DFT results

Calculations on Sr₂SbBr [R-3m] with DFT-HSE06 yield an E_form of -1.6 eV atom⁻¹.
Calculations on Ti₂Cu₅Ni₅ [Pmmm] (periodic 1/1 multilayer) with MACE-MPA-0 (machine-learned potential) yield an E_form of -0.2 eV atom⁻¹.
Calculations on MgZnSbN3 [Cm] (2 + 2 superlattice) with PET-OMat-S (machine-learned potential) yield an E_form of -0.2 eV atom⁻¹.
With HSE12, we obtain for 3R-NbS₂ a calculated energy gap of 0.0 eV. Experimentally, NbS2 (phase not stated) has a band gap of 0 eV (a metal, no gap).
With SCAN, we obtain for a 2D sheet of Ag₂BrI (remark: doubtful: it includes the strain energy of another functional's geometry) an E_form of -0.4 eV atom⁻¹.
With DFT-r2SCAN, we obtain for tetragonal scheelite BiVO4 [I41/a] an E_form of -2.2 eV atom⁻¹.
With DFT-r2SCAN, we obtain for Mo4Co2CuNi [Pmm2] (2 + 2 superlattice) a volume per atom of 13 Å3/atom.
Calculations on CsHTe [P2₁/m] with DFT-HSE06 yield an electron effective mass of 0.40 m₀.
With MACE-MPA-0 (machine-learned potential), we obtain for ScSbIn2O6 [R3] (1 + 1 superlattice) a volume per atom of 14 Å3/atom.
With DFT-r2SCAN, we obtain for SnSi₂Ge₂C [Pc] (periodic 2/2 multilayer) a D_calc of 4.774 g/cm^3, a mean nearest-neighbor separation of 2.159 angstrom, a cell parameter a of 5.400 angstrom, a length of lattice vector b of 7.485 angstrom, a lattice parameter c of 12.60 angstrom and a lattice parameter β (conventional cell) of 114.9 deg.
Calculations on Mg₂TiGeO₆ [Amm2] (periodic 2/2 multilayer) with DFT-r2SCAN yield an electron effective mass of 1.40 m₀.
Calculations on Os₄Al [I4/m] with r2SCAN+rVV10 yield an electronic density of states near the Fermi level (within about 0.4 eV) of 0.912 states/eV per atom.
Calculations on SrLaCo [Cmcm] with SevenNet-l3i5 (machine-learned potential) (remark: doubtful: it relaxed to a cell whose proportions differ from the given one's by over 8%) yield an E_form of -0.1 eV atom⁻¹.
Calculations on Pd₆AlIn [Fm-3m] (periodic 1/1 multilayer) with DFT-PBEsol yield an incompressibility of 182 GPa.
Calculations on Fe₂Pd₄CuAg [P4/mmm] (periodic 2/2 multilayer) with MACE-MPA-0 (machine-learned potential) yield an E_form of -0.1 eV atom⁻¹.
With DFT-r2SCAN, we obtain for CsNiS2 [R-3m] an electronic density of states near the Fermi level (within about 0.4 eV) of 0.478 states/eV per atom, a spin polarization around the Fermi energy of 95.41 % and a largest local spin magnetic moment μ_spin of 0.907 Bohr magnetons.